Computed values

Task: estimate the DFT-PBEsol result for RbMg4P2As (P4/mmm).
Answer: static ε_r 15.5

Q: What does DFT-PBEsol give for strontium orthogermanate (Sr2GeO4) (I4/mmm, no. 139) (-1% biaxial strain in the (001) plane)?
A: The static ε_r is 15.5.

Task: estimate the DFT-PBEsol result for CuAgGa2Br8 (C2) (at 6 GPa).
Answer: static ε_r 6.5

Task: estimate the DFT-r2SCAN result for CdTe4Zn3 (P-4m2, no. 115) (+0.8% biaxial strain in the (001) plane).
Answer: static ε_r 10.8

Task: estimate the DFT-r2SCAN result for NaSr2InI4Br2 (P1).
Answer: static ε_r 9.3

Task: estimate the DFT-PBEsol result for magnesium iodide (MgI2) (I-42d, no. 122).
Answer: static ε_r 5.3

Q: What does DFT-r2SCAN give for Be4SeTe3 (Amm2, no. 38)?
A: The static ε_r is 7.9.

Q: What does DFT-r2SCAN give for HgS4Zn3 (P-43m, no. 215)?
A: The static ε_r is 10.8.